Calculated properties

evGW0 from r2SCAN run on P3NO9 (space group Cc) finished: evGW0 direct band gap = 6.55 eV
evGW0 from r2SCAN run on As2O3 (space group R3m) finished: evGW0 direct band gap = 5.83 eV [experimental value: As2O3 (monoclinic, P21/c): band gap 4.0 eV]
evGW0 from r2SCAN run on CaLaMgTaO6 (space group R3) finished: evGW0 direct band gap = 7.44 eV
evGW0 from r2SCAN run on MoS2 (space group P-62c) finished: evGW0 direct band gap = 1.83 eV
evGW0 from r2SCAN run on In2Ga4O9 (space group P-3c1) finished: evGW0 direct band gap = 4.46 eV
evGW0 from r2SCAN run on Hf2ON2 (space group Cmc21) finished: evGW0 direct band gap = 4.97 eV
evGW0 from r2SCAN run on LiSiBO4 (space group Pc) finished: evGW0 direct band gap = 10.55 eV